| compound | case | method | remark | In 3d core-level shift (CLS) from the mean In binding energy in the pristine film [eV] |
|---|---|---|---|---|
| amorphous InGaZnO4 with a low mass density of 4.75 g cm⁻³ | In atom (with a share of the trapped electrons; neighbours O at 2.14, 2.14 and 2.18 Å; nearest metal In at 2.96 Å; 1.87 Å from the defect) at an O vacancy (charge 0; the missing O was bonded to 3 In; nearest metals In at 1.9 Å, In at 2.0 Å, In at 3.0 Å, Zn at 3.3 Å and In at 3.6 Å) | LAK ΔSCF on r²SCAN geometries | not checked against measurements; a learned potential made the glass | -0.58 |